{"compound": "thallium gallium telluride TlGaTe2", "space_group": "I4/mcm", "method": "r2SCAN meta-GGA", "bulk modulus [GPa]": 25}
{"compound": "NbCoCu4 intermetallic", "space_group": "F-43m", "method": "r²SCAN+rVV10", "remark": "doubtful: a missing or small moment may come from starting with too little spin, or none", "DOS within ~0.2 eV of EF [states/eV per atom]": 0.378}
{"compound": "Ga4Al3N4As3", "space_group": "R3m", "method": "PET-OMAD-S (machine-learned potential)", "GH [GPa]": 36.05, "Hill-averaged Young's modulus [GPa]": 96.75, "C11 [GPa]": 135.5, "C12 [GPa]": 73.99, "C13 [GPa]": 72.08, "C33 [GPa]": 233.0}
{"compound": "NbS", "space_group": "P-6m2", "system": "+1.5% uniaxial strain along [1-100], other dimensions held", "method": "r2SCAN meta-GGA", "DOS within ~0.2 eV of EF [states/eV per atom]": 0.616, "average Fermi velocity [10⁵ m/s]": 5.639, "elastic strain energy [meV atom⁻¹]": 3.295, "applied uniaxial stress (σ > 0 for tension) [GPa]": 4.309}